{"formula": "bare rutile TiO2(110)", "case": "F atom (in F4Mo; bonded to Mo, and to Ti of the surface) of reacted MoF6 (split into F4MoO (with O from the slab, on O and Ti) and 2 × F (on Ti)), coverage 0.87 per nm²", "xc": "r2SCAN+rVV10", "remark": "other products may be lower", "d(F–Mo) [Å]": 2.26, "F–Ti(surf) bond length [Å]": 1.87, "Δz above the uppermost heavy atom of the adsorbate-free surface [Å]": 0.6}